optB88-vdW run on Ca2PdAu3Ga2 (P3m1) finished: DOS within ~0.2 eV of EF = 0.473 states/eV per atom
HSE06 run on Ti2O (P42/mnm), constrained to the Zr2O lattice finished: DOS within ~0.2 eV of EF = 0.599 states/eV per atom